formula & space group & method & remark & calculated E$_b$ of the optical-gap exciton [eV] \\
\hline
LaGaN2 & Pbca & the Wannier-Mott model (on r²SCAN's masses and permittivity) & by the Wannier-Mott model & 0.15 \\
zinc-blende beryllium selenide & F-43m & the Wannier-Mott model (on r²SCAN's masses and permittivity) & by the Wannier-Mott model & 0.07 \\
ZnGa2ON2 & P3m1 & the Wannier-Mott model (on r²SCAN's masses and permittivity) & by the Wannier-Mott model & 0.07 \\
ilmenite-type ZnSnO3 & R-3 & the Wannier-Mott model (on r²SCAN's masses and permittivity) & by the Wannier-Mott model & 0.17 \\
Th$_5$SnO$_{12}$ & Pca2$_1$ & the Wannier-Mott model (on r²SCAN's masses and permittivity) & by the Wannier-Mott model & 0.34 \\
NaAu$_3$Ga$_4$S$_8$ & Pbam & the Wannier-Mott model (on r²SCAN's masses and permittivity) & by the Wannier-Mott model & 0.15 \\
gallium nitride (GaN) & - & the Wannier-Mott model (on r²SCAN's masses and permittivity) & by the Wannier-Mott model & 0.06 \\